DFT results

## Pd<sub>2</sub>YMg in P4/mmm, Ag-on-Mg substitution, 1/8 substitution
DFT (PBEsol) results
ΔE<sub>sub</sub>: 0.7 eV

## ζ′-SnAu<sub>5</sub>, In-on-Au substitution (next to 10 Au and 2 Sn), 1/20 substitution
optB88-vdW results
remark: doubtful: it includes the strain energy of another functional's geometry
ΔE<sub>sub</sub>: -0.4 eV

## karrooite (Ti<sub>2</sub>MgO<sub>5</sub>) in Cmcm, Te-on-Mg substitution, 1/6 substitution
hybrid DFT (HSE06) results
remark: doubtful: it includes the strain energy of another functional's geometry
ΔE<sub>sub</sub>: 8.7 eV

## ScCs<sub>2</sub>Cl<sub>5</sub> in P4/mmm, S-on-Cl substitution (6-fold site), 1/20 substitution
PET-OMat-S (machine-learned potential) results
ΔE<sub>sub</sub>: 2.7 eV

## FeNi2S4 in I41/amd, Mn substituting for Ni, 1 in 8
DFT (r2SCAN) results
remark: doubtful: it includes the strain energy of another functional's geometry
ΔE<sub>sub</sub>: -1.5 eV

## Al<sub>2</sub>Au<sub>2</sub>MgBa in P-3m1, K-on-Ba substitution, 1/9 substitution
DFT (PBEsol) results
ΔE<sub>sub</sub>: 1.3 eV

## La3Co7Ga2 in C2/m, Si substituting for Ga, 1 in 6
PET-OMat-S (machine-learned potential) results
ΔE<sub>sub</sub>: -0.7 eV

## In<sub>3</sub>ScS<sub>6</sub> in P2<sub>1</sub>/m, Sn-on-Sc substitution, 1/4 substitution
AM05 results
remark: doubtful: it includes the strain energy of another functional's geometry
ΔE<sub>sub</sub>: 4.2 eV